triclinic Na2H6SeSO10 in P1 by r²SCAN -> mean distance from Se to its 4 nearest neighbours 1.655 Å
Zn4Se3O in Amm2 by PBE -> mean distance from Se to its 4 nearest neighbours 2.465 Å
monoclinic Hg4Zn2Se3Te3 in Pm by PBEsol -> mean distance from Se to its 4 nearest neighbours 2.614 Å
orthorhombic ordered FeSe0.125S0.125Te0.75 in Amm2 by PBE -> mean distance from Se to its 4 nearest neighbours 2.405 Å
HgZn3Te2Se2 in Cm by r²SCAN -> mean distance from Se to its 4 nearest neighbours 2.543 Å, mean distance from Te to its 4 nearest neighbours 2.680 Å
triclinic ordered Mg0.25Cd0.5Zn0.25Te0.75Se0.25 in P1 by PBEsol -> mean distance from Se to its 4 nearest neighbours 2.591 Å
monoclinic In2S2Se in C2 by PBE -> mean distance from Se to its 4 nearest neighbours 2.764 Å